DFT (LDA) run on CuSiZn2 [Pmm2], on the lattice of CuZn2Al (remark: doubtful) finished: average band velocity magnitude at EF = 8.742 10⁵ m/s
r²SCAN-L run on NiRuW2 [Pmm2] finished: average band velocity magnitude at EF = 3.427 10⁵ m/s
OFR2 run on AuPdSn [I4mm] (remark: doubtful) finished: average band velocity magnitude at EF = 9.354 10⁵ m/s
DFT-PBEsol run on AgMo [P2_1/m] (remark: doubtful) finished: average band velocity magnitude at EF = 4.747 10⁵ m/s
HSEsol run on ZnAgAl2 [P4/mmm] (remark: doubtful) finished: average band velocity magnitude at EF = 11.66 10⁵ m/s
AM05 run on InNiZr2 [P4/mmm] finished: average band velocity magnitude at EF = 2.896 10⁵ m/s
WC run on Al2VZr [P4/mmm] (remark: doubtful) finished: average band velocity magnitude at EF = 3.545 10⁵ m/s
vdW-DF-C09 run on AgCaYZn [F-43m] (remark: doubtful) finished: average band velocity magnitude at EF = 4.530 10⁵ m/s
r²SCAN+SOC run on LaTi3 [P-6m2] (remark: doubtful) finished: average band velocity magnitude at EF = 2.473 10⁵ m/s
vdW-DF3-opt1 run on AuGaZn2 [P4/mmm] (remark: doubtful) finished: average band velocity magnitude at EF = 9.679 10⁵ m/s
DFT-PBEsol run on InPtTiZn [F-43m], on the lattice of TiNiZnIn finished: average band velocity magnitude at EF = 3.538 10⁵ m/s, directionally averaged bare plasma frequency = 4.247 eV, bulk resistivity × MFP, directional mean = 12.76 10⁻¹⁶ Ω m²
DFT (LDA) run on Ag2CaSn [P4/mmm] (remark: doubtful) finished: average band velocity magnitude at EF = 8.446 10⁵ m/s
DFT-r2SCAN run on ordered Ba0.5Ca0.5Au [P4/mmm] (remark: doubtful) finished: average band velocity magnitude at EF = 4.871 10⁵ m/s
r²SCAN-L run on AuInAg2 [P4mm] (remark: doubtful) finished: average band velocity magnitude at EF = 10.79 10⁵ m/s
vdW-DF-C09 run on CoO2Pt delafossite finished: average band velocity magnitude at EF = 5.644 10⁵ m/s
DFT-PBEsol run on Al2HfTa [P4/mmm] (remark: doubtful) finished: average band velocity magnitude at EF = 5.292 10⁵ m/s
MS-PBEl run on V2RhGa [P4/mmm] (remark: doubtful) finished: average band velocity magnitude at EF = 3.195 10⁵ m/s
DFT-r2SCAN run on AgGaNi2 [P4/mmm] (remark: doubtful) finished: average band velocity magnitude at EF = 3.640 10⁵ m/s
HSEsol run on IrPt [Pmma] (remark: doubtful) finished: average band velocity magnitude at EF = 4.099 10⁵ m/s
DFT-r2SCAN run on MgZr3 [I4/mmm], +1.5% biaxial strain in the (001) plane (remark: doubtful) finished: average band velocity magnitude at EF = 2.333 10⁵ m/s
DFT-HSE06 run on ZrHfMo [P3m1] (remark: doubtful) finished: average band velocity magnitude at EF = 4.120 10⁵ m/s
DFT-HSE06 run on Pt2InGa [P4/mmm] (remark: doubtful) finished: average band velocity magnitude at EF = 8.656 10⁵ m/s
rVV10 run on platinum ditelluride (PtTe2) [P-3m1] (remark: doubtful) finished: average band velocity magnitude at EF = 5.023 10⁵ m/s
MS2 run on AgPtSc2 [P4/mmm] finished: average band velocity magnitude at EF = 5.721 10⁵ m/s